DFT results

MACE-MPA-0 (machine-learned potential) run on MoCd4 in Im-3m finished: longitudinal wave velocity of the polycrystalline aggregate = 3.464 km s⁻¹, transverse sound velocity vt of the polycrystalline aggregate = 1.829 km s⁻¹, Debye temperature from elastic constants = 202.3 K
r²SCAN run on Mg2SnGeO6 in No. 146 finished: longitudinal wave velocity of the polycrystalline aggregate = 7.518 km s⁻¹, transverse sound velocity vt of the polycrystalline aggregate = 4.245 km s⁻¹, Debye temperature from elastic constants = 642.8 K
PET-MAD-S 1.6 (machine-learned potential) run on Sc5AgSe8 in No. 216 finished: longitudinal wave velocity of the polycrystalline aggregate = 4.323 km s⁻¹, transverse sound velocity vt of the polycrystalline aggregate = 1.938 km s⁻¹, Debye temperature from elastic constants = 221.4 K
PET-MAD-S 1.6 (machine-learned potential) run on MgPdTe in F-43m finished: longitudinal wave velocity of the polycrystalline aggregate = 4.145 km s⁻¹, transverse sound velocity vt of the polycrystalline aggregate = 2.071 km s⁻¹, Debye temperature from elastic constants = 248.3 K
PBEsol run on Ni5Ag in No. 65 finished: longitudinal wave velocity of the polycrystalline aggregate = 5.633 km s⁻¹, transverse sound velocity vt of the polycrystalline aggregate = 2.878 km s⁻¹, Debye temperature from elastic constants = 426.2 K
PBEsol run on MgCdGe2P3As in No. 1 finished: longitudinal wave velocity of the polycrystalline aggregate = 5.162 km s⁻¹, transverse sound velocity vt of the polycrystalline aggregate = 2.771 km s⁻¹, Debye temperature from elastic constants = 325.5 K
PET-OMAD-S (machine-learned potential) run on Lu3TlC in No. 221 finished: longitudinal wave velocity of the polycrystalline aggregate = 3.861 km s⁻¹, transverse sound velocity vt of the polycrystalline aggregate = 2.365 km s⁻¹, Debye temperature from elastic constants = 281.3 K
SevenNet-l3i5 (machine-learned potential) run on NiCuTe in No. 216 finished: longitudinal wave velocity of the polycrystalline aggregate = 3.803 km s⁻¹, transverse sound velocity vt of the polycrystalline aggregate = 1.436 km s⁻¹, Debye temperature from elastic constants = 189.1 K
PET-OMAD-S (machine-learned potential) run on Cd6Ga2N in No. 225 finished: longitudinal wave velocity of the polycrystalline aggregate = 3.408 km s⁻¹, transverse sound velocity vt of the polycrystalline aggregate = 1.539 km s⁻¹, Debye temperature from elastic constants = 193.1 K
PET-OMat-S (machine-learned potential) run on RuPdAs in No. 216 finished: longitudinal wave velocity of the polycrystalline aggregate = 5.288 km s⁻¹, transverse sound velocity vt of the polycrystalline aggregate = 2.745 km s⁻¹, Debye temperature from elastic constants = 361.7 K
PET-OMat-S (machine-learned potential) run on BAlIn2N3P in No. 38 finished: longitudinal wave velocity of the polycrystalline aggregate = 6.638 km s⁻¹, transverse sound velocity vt of the polycrystalline aggregate = 3.720 km s⁻¹, Debye temperature from elastic constants = 516.4 K
PBEsol run on CoPdPt2Ni4Ge2Si2 in No. 107 finished: longitudinal wave velocity of the polycrystalline aggregate = 5.220 km s⁻¹, transverse sound velocity vt of the polycrystalline aggregate = 2.404 km s⁻¹, Debye temperature from elastic constants = 347.1 K
PBEsol run on La6Sn2ON in No. 225 finished: longitudinal wave velocity of the polycrystalline aggregate = 4.313 km s⁻¹, transverse sound velocity vt of the polycrystalline aggregate = 2.437 km s⁻¹, Debye temperature from elastic constants = 275.2 K
PBEsol run on NbHfTaC3 in No. 44 finished: longitudinal wave velocity of the polycrystalline aggregate = 7.093 km s⁻¹, transverse sound velocity vt of the polycrystalline aggregate = 4.307 km s⁻¹, Debye temperature from elastic constants = 630.6 K
PBEsol run on CaYbCo4Ge4 in No. 65 (remark: doubtful: it relaxed to a cell whose proportions differ from the given one's by over 8%) finished: longitudinal wave velocity of the polycrystalline aggregate = 5.153 km s⁻¹, transverse sound velocity vt of the polycrystalline aggregate = 2.966 km s⁻¹, Debye temperature from elastic constants = 394.2 K
PBEsol run on Ru5Pb3 in No. 65 finished: longitudinal wave velocity of the polycrystalline aggregate = 4.209 km s⁻¹, transverse sound velocity vt of the polycrystalline aggregate = 1.825 km s⁻¹, Debye temperature from elastic constants = 240.2 K